Computed values

| formula | system | method | remark | peak cross-section of the O K-edge absorption (1st of 5 peaks) [Mb] | peak cross-section of the O K-edge absorption (2nd of 5 peaks) [Mb] | peak cross-section of the O K-edge absorption (3rd of 5 peaks) [Mb] | peak cross-section of the O K-edge absorption (4th of 5 peaks) [Mb] | peak cross-section of the O K-edge absorption (5th of 5 peaks) [Mb] |
|---|---|---|---|---|---|---|---|---|
| amorphous InGaZnO4 | O atom (neighbours Ga at 1.95 Å (which has 4 O), In at 2.15 Å (5 O), In at 2.20 Å (5 O), In at 2.31 Å (5 O)), defect-free, quenched sample 1, 1 eV broadening, energy scale calibrated to ZnO's measured peak | r²SCAN with half a core hole | not checked against measurements; a learned potential made the glass | 1.07 | 1.12 | 0.98 | 0.74 | 0.46 |